compound  symmetry  system  theory  remark  static dielectric constant κ  measured
ordered AgBSe₀.₅Te₁.₅  C2, No. 5  -1.5% biaxial strain in the (001) plane  PBEsol  doubtful  12.8  -
ordered In₀.₅Ga₀.₅VO₄  C2/m, No. 12  -  r²SCAN+D3(BJ)-ATM  -  9.6  -
ordered Ba₀.₅Sr₀.₅Te  P4/mmm, No. 123  at 1 GPa  PBEsol  -  12.4  -
NaInO₂ (sodium indium oxide)  I-42d, No. 122  -  r2SCAN  -  7.5  -
K3NaZn2Se4  Cm  -  PBEsol  -  10.5  -
ordered Ga₀.₅Al₀.₅P₀.₂₅As₀.₇₅  Fmm2, No. 42  +1.5% biaxial strain in the (001) plane, other dimensions held  r²SCAN+D4  -  11.7  -
CsMg₄P₃ (cesium magnesium phosphide)  P4/mmm, No. 123  -  PBEsol  -  13.5  -
Cs5K3S2Se2  Cm  -2.4% uniaxial strain along [100]  PBEsol  -  7.1  -
ordered Mg₀.₅Cd₀.₅Se₀.₅S₀.₅  I4₁md, No. 109  -  PBEsol  doubtful  28.2  -
KSc₂BiO₆ (potassium scandium bismuth oxide)  R3, No. 146  at 8 GPa  r2SCAN  -  12.6  -
PbMgSSe  C2/m, No. 12  -  PBEsol  -  23.0  -
ZnSe  P3m1  +3% biaxial strain in the (0001) plane, other dimensions held  PBEsol  doubtful  11.1  unstrained ZnSe (F-43m): static permittivity 9.1 (clamped)